DFT results

diffusion of the pair of substitutional Sn and a vacancy on Ni sites in bulk MnP-type NiSi / RPBE (remark: not checked against measurements; the defect's lowest form includes an antisite, and might come apart) / E_m 2.21 eV
diffusion of the pair of substitutional Ti and a vacancy on Al sites along the Σ3 (112)[1-10] symmetric tilt grain boundary in CsCl-type RhAl / PBEsol (remark: not checked against measurements) / migration energy along [1-10] 2.23 eV / migration energy along [11-1] 2.85 eV / excess migration barrier over bulk for the easiest direction -0.61 eV / migration barrier in the easiest direction minus the bulk's, plus the segregation energy -0.63 eV
diffusion of the pair of substitutional Cl and a vacancy on Al sites along the (112)[1-10] symmetric tilt grain boundary in θ-CuAl2 / RPBE (remark: not checked against measurements; a path might leave an antisite behind; a lower path may exist) / migration energy along [1-10] 1.43 eV / migration energy along [11-1] 1.29 eV / excess migration barrier over bulk for the easiest direction 0.19 eV / migration barrier in the easiest direction minus the bulk's, plus the segregation energy -0.77 eV
tantalum diboride (#191), migration of the platinum interstitial / optB86b-vdW on r²SCAN geometries (remark: not checked against measurements) / activation energy for migration within the (001) plane 4.42 eV / upper bound on the migration barrier for three-dimensional diffusion 4.99 eV / highest saddle-point energy along the Pt diffusion path relative to bulk Pt 10.83 eV / E_int − E_min, with E_int for the true interstitial and E_min for the lowest-energy form, on a host site 4.81 eV / diffusion barrier between interstitial sites, excluding paths that rest on a host atom's site 0.08 eV
tungsten carbide (#187), hafnium diffusing by the vacancy mechanism, substituting for W, as a complex with a vacant W site / PBEsol on r²SCAN geometries (remark: not checked against measurements; activation energies built on it missed their lab check) / activation energy for migration within the (001) plane 4.02 eV / upper bound on the migration barrier for three-dimensional diffusion 4.06 eV / E_saddle,max (solute hops) − E_min (solute–vacancy pair) 2.25 eV
diffusion of the pair of substitutional Cu and a vacancy on Si sites in bulk C11b WSi2 / RPBE (remark: not checked against measurements) / E_m 0.55 eV
vanadium nitride (#187), migration of the chromium interstitial / optB86b-vdW on r²SCAN geometries (remark: not checked against measurements) / migration energy along [001] 1.10 eV / upper bound on the migration barrier for three-dimensional diffusion 1.67 eV / highest saddle-point energy along the Cr diffusion path relative to bulk Cr 9.64 eV
zirconium nitride (#225), iridium diffusing by the vacancy mechanism, substituting for N, as a complex with a vacant N site / optB86b-vdW on r²SCAN geometries (remark: not checked against measurements; activation energies built on it missed their lab check) / migration barrier in all three dimensions 3.43 eV / E_saddle,max (solute hops) − E_min (solute–vacancy pair) 2.60 eV
cobalt disilicide (#225), migration of the antimony interstitial / RPBE on r²SCAN geometries (remark: not checked against measurements; a lower, disordered structure isn't counted) / migration barrier in all three dimensions 2.10 eV / highest saddle-point energy along the Sb diffusion path relative to bulk Sb 5.66 eV
θ-alumina (#12), migration of the calcium interstitial, path: the lowest for long-range travel along one line, charge +2 / PBEsol (remark: not checked against measurements) / migration energy 0.79 eV / migration volume (positive if pressure raises the barrier) 3.6 Å³ / strain derivative of the migration barrier for biaxial strain in the (001) plane (tensile positive) -159 meV/% / strain derivative of the migration barrier for uniaxial stress along [100] (tensile strain positive) -126 meV/%
fcc nickel, migration of the helium interstitial, path: the lowest for long-range travel / RPBE / migration energy 0.12 eV
iridium monosilicide (#62), palladium diffusing by the vacancy mechanism, Ir-substitutional, in a pair with V_Ir, axes chosen so that c > a > b / r2SCAN (remark: not checked against measurements; an upper bound; activation energies built on it missed their lab check) / migration energy along [010] 3.13 eV / upper bound on E_m for in-plane migration in (100) 3.31 eV / upper bound on the migration barrier for three-dimensional diffusion 3.32 eV / E_saddle,max (solute hops) − E_min (solute–vacancy pair) 2.99 eV
RuTi (#221), gallium diffusing by the vacancy mechanism, substituting for Ti, as a complex with a vacant Ti site / optB86b-vdW on r²SCAN geometries (remark: not checked against measurements; an upper bound; activation energies built on it missed their lab check) / migration barrier in all three dimensions 2.62 eV / E_saddle,max (solute hops) − E_min (solute–vacancy pair) 1.91 eV
titanium carbide (#225), migration of the indium interstitial / RPBE on r²SCAN geometries (remark: not checked against measurements) / migration barrier in all three dimensions 4.51 eV / highest saddle-point energy along the In diffusion path relative to bulk In 13.28 eV / E_int − E_min, with E_int for the true interstitial and E_min for the lowest-energy form, on a host site 3.45 eV / diffusion barrier between interstitial sites, excluding paths that rest on a host atom's site 1.14 eV
titanium monosilicide (#62), lithium diffusing by the vacancy mechanism, substituting for Si, with an Si vacancy partner, cell setting b < c < a / r2SCAN (remark: not checked against measurements; activation energies built on it missed their lab check) / migration energy along [010] 2.47 eV / upper bound on E_m for in-plane migration in (001) 2.92 eV / upper bound on the migration barrier for three-dimensional diffusion 3.07 eV / E_saddle,max (solute hops) − E_min (solute–vacancy pair) 2.47 eV
Ni2Al3 (#164), gallium diffusing by the vacancy mechanism, substituting for Al, as a complex with a vacant Al site / RPBE on r²SCAN geometries (remark: not checked against measurements; an upper bound; activation energies built on it missed their lab check) / activation energy for migration within the (001) plane 0.72 eV / upper bound on the migration barrier for three-dimensional diffusion 1.01 eV / E_saddle,max (solute hops) − E_min (solute–vacancy pair) 0.46 eV
ruthenium monosilicide (#221), potassium diffusing by the vacancy mechanism, substituting for Si, as a complex with a vacant Si site / PBEsol on r²SCAN geometries (remark: not checked against measurements; activation energies built on it missed their lab check) / migration barrier in all three dimensions 1.72 eV / E_saddle,max (solute hops) − E_min (solute–vacancy pair) 1.34 eV
TaN (P-6m2), Bi migration by the vacancy mechanism, on Ta's site, paired with a vacancy of Ta / r2SCAN (remark: not checked against measurements; a structure wasn't relaxed in its final electronic state; activation energies built on it missed their lab check) / activation energy for migration within the (001) plane 3.94 eV / upper bound on the migration barrier for three-dimensional diffusion 4.31 eV / E_saddle,max (solute hops) − E_min (solute–vacancy pair) 1.86 eV
Si adatom on the terminating Si layer of C11b-phase MoSi2(112), as-cleaved surface cell kept, top atoms shifted to the lowest minimum found / PBEsol (remark: the same calculation in r2SCAN missed its lab check on pure metals' adatoms; a lower path may exist; may depend on the cell's size; this form of the face wouldn't be stable in equilibrium) / migration energy along [11-1] 0.87 eV
ditungsten carbide (#162), indium diffusing by the vacancy mechanism, substituting for W, as a complex with a vacant W site / optB86b-vdW on r²SCAN geometries (remark: not checked against measurements; activation energies built on it missed their lab check) / activation energy for migration within the (001) plane 3.63 eV / upper bound on the migration barrier for three-dimensional diffusion 3.86 eV / E_saddle,max (solute hops) − E_min (solute–vacancy pair) 3.63 eV
zincblende indium phosphide (#216), phosphorus-vacancy-assisted migration of phosphorus-site sulfur, path: the lowest for long-range travel, charge +2 / r2SCAN (remark: the pair may not be bound) / migration energy 2.29 eV
zirconium disilicide (#63), rhenium diffusing by the vacancy mechanism, on Zr's site, paired with a Zr vacancy, axes c < a < b / optB86b-vdW on r²SCAN geometries (remark: not checked against measurements; an upper bound; activation energies built on it missed their lab check) / migration energy along [100] 4.04 eV / upper bound on E_m for in-plane migration in (010) 4.34 eV / E_saddle,max (solute hops) − E_min (solute–vacancy pair) 3.49 eV
IrAl (#221), scandium diffusing by the vacancy mechanism, substituting for Al, as a complex with a vacant Al site / RPBE on r²SCAN geometries (remark: not checked against measurements; activation energies built on it missed their lab check) / migration barrier in all three dimensions 2.82 eV / E_saddle,max (solute hops) − E_min (solute–vacancy pair) 2.82 eV
molybdenum phosphide (#187), migration of the silver interstitial / RPBE on r²SCAN geometries (remark: not checked against measurements) / activation energy for migration within the (001) plane 0.81 eV / migration barrier in all three dimensions 1.59 eV / highest saddle-point energy along the Ag diffusion path relative to bulk Ag 8.08 eV